First-principles data

Compound, System, Method, Remark, Nuclear quadrupole coupling constant C_Q of ⁷¹Ga [MHz]
amorphous InGaZnO₄ quenched at 270 K/ps, "Ga atom (bonded to 4 O; 3.41 Å from the defect) at an O vacancy holding one H (charge +1; as H on metal; the missing O was bonded to 1 In, 1 Ga and 1 Zn; nearest metals Ga at 2.0 Å, In at 2.1 Å, Zn at 2.7 Å, In at 3.1 Å and Ga at 3.4 Å)", LAK on r2SCAN geometries, such values missed their lab check; a learned potential made the glass, -13.2